{"formula": "monoclinic GaAl7N8", "sg": "Cm", "case": "Sc_Ga, alloy with ordered site occupancies", "xc": "DD-RSH-CAM", "nearest-neighbour Sc–N distance, charge state +1 [Å]": 2.01, "distance of the Sc atom from the lattice site, charge +1 [Å]": 0.10, "nearest-neighbour Sc–N distance, charge state 0 [Å]": 2.03, "distance of the Sc atom from the lattice site, charge 0 [Å]": 0.06}
{"formula": "monoclinic Al7BN8", "sg": "Cm", "case": "Sc_Al, atomically ordered alloy, substitution at the 4b Wyckoff site, 4 neighbouring N atoms, average site–N distance 1.90 Å", "xc": "DFT-HSE06", "remark": "this charge state isn't settled", "nearest-neighbour Sc–N distance, charge state +3 [Å]": 1.98, "distance of the Sc atom from the lattice site, charge +3 [Å]": 0.95}